DFT results

At the HSE level, an O vacancy holding two H (charge +1; as two H on metals; the missing O was bonded to 1 Ga and 2 Zn; nearest metals Zn at 1.7 Å, Zn at 2.6 Å, Ga at 3.5 Å, Zn at 3.5 Å and Zn at 3.5 Å) in InGaZnO4 in the amorphous state (remark: not checked against measurements; a learned potential made the glass) shows an energy measured from the midpoint of the two neighbouring charge states' energies (never thermodynamically stable if positive) of 1.64 eV.